Q: What does r2SCAN+rVV10 give for La4As3F (Cmmm)?
A: The per-atom electron population of the occupied La(5d) states is 2.0, the occupied La 5d band center relative to the Fermi level is -2.69 eV, the per-atom electron population of the occupied La(4f) states is 0.2, the occupied La 4f band center relative to the Fermi level is -2.03 eV, the per-atom electron population of the occupied As(4s) states is 1.4 and the occupied As 4s band center relative to the Fermi level is -10.51 eV.

Task: estimate the r2SCAN meta-GGA result for Al4PtGe (P4/mmm) (remark: metallic, and in good metals electrons carry most of the heat).
Answer: Wiedemann–Franz electronic thermal conductivity at 300 K 31 W/(m K), bulk modulus divided by modulus of rigidity 2.18, longitudinal acoustic velocity 5.41 km s⁻¹, vt 2.88 km s⁻¹, average sound velocity 3.22 km s⁻¹, Debye temperature θD 367 K and lower limit of lattice thermal conductivity 0.91 W/(m K)

Q: What does r2SCAN + SOC give for NaAgC5O5·2H2O (Pbcm)?
A: The r2SCAN band gap with spin-orbit coupling is 1.68 eV.

Q: What does HSE06 hybrid DFT give for scheelite-type sodium cerium molybdate (I-4)?
A: The calculated smallest direct gap is 2.81 eV.

Q: What does r2SCAN+U+rVV10 give for SnFeK2Cl6 (P-1)?
A: The formation energy from the elements is -1.59 eV/atom.

Q: What does r2SCAN meta-GGA give for CuAgP2S6 (C2/c)?
A: The E_above_hull is 88 meV/atom, the E_coh is 3.32 eV/atom and the volumetric mass density is 3.34 g cm⁻³.

Task: estimate the r2SCAN meta-GGA result for NiCrV2 (P4/mmm).
Answer: ε1 at 633 nm 8.1 and ε2 at 633 nm 23

Q: What does r2SCAN meta-GGA give for V5Cr (Cmmm)?
A: The d ln μ/d ln V of the magnetic moment μ is 22.3 and the hydrostatic bulk modulus is 162 GPa.

Q: What does r2SCAN meta-GGA give for CuPdHf2 (P4/mmm)?
A: The width of the hyperbolic region is 0.00 eV and the avg. Im ε_inter for λ from 800 to 2500 nm is 47.

Q: What does r2SCAN+rVV10 give for C16H11FO4 (P-1)?
A: The avg. Bader vol. (C) is 9.8 Å³, the avg. Bader vol. (H) is 5.8 Å³, the avg. Bader vol. (O) is 15.3 Å³ and the avg. Bader vol. (F) is 15.8 Å³.

Q: What does r2SCAN+U give for Cs2NpI2Br4 (I4/mmm)?
A: The distance between the nearest neptunium and bromine atoms is 2.76 Å, the distance between the nearest neptunium and iodine atoms is 3.01 Å and the distance between the nearest cesium and iodine atoms is 4.07 Å.

Q: What does r2SCAN meta-GGA give for TiLaGe (P4/nmm)?
A: The per-atom electron population of the occupied Ge(4s) states is 1.4, the occupied Ge 4s band center relative to the Fermi level is -8.30 eV, the per-atom electron population of the occupied Ge(4p) states is 3.2 and the occupied Ge 4p band center relative to the Fermi level is -2.16 eV.